{"formula": "As6Ga7P", "sg": "I-4m2, tetragonal", "xc": "HISS", "calculated min. direct gap [eV]": 2.032, "hole effective mass m_h* harmonically averaged over directions [m₀]": 0.169}
{"formula": "GaInSb2", "sg": "Cm, monoclinic", "xc": "PBEsol", "V/N [A^3/atom]": 31.5}
{"formula": "InMg2", "sg": "I4/mmm, tetragonal", "xc": "r2SCAN", "V/N [A^3/atom]": 22.8}
{"formula": "CoNi4Pd3", "sg": "P4/mmm, tetragonal", "xc": "HSE06", "remark": "doubtful: the cell isn't fully relaxed", "DOS within ~0.2 eV of E_F [states/eV per atom]": 0.417, "spin polarization near E_F [%]": -55.79, "max. atomic spin moment m_s [μ_B]": 2.118}